We ran r2SCAN+rVV10 on Y2SnSb (space group Cmcm) and found that its width of the hyperbolic range of photon energy is 0.00 eV, its chroma C* is 3, its lightness L* is 71, its redness a* is 2, its yellowness b* is -2 and its least plasma energy over polarisations is 2.03 eV.